DFT-PBEsol run on tetragonal BiZnBaSb(100) (I4/mmm), 4.5 Å thick film finished: electron affinity (EA) = 4.00 eV
DFT-r2SCAN run on ordered ZrSe₁.₅Te₀.₅, isolated sheet finished: electron affinity (EA) = 5.07 eV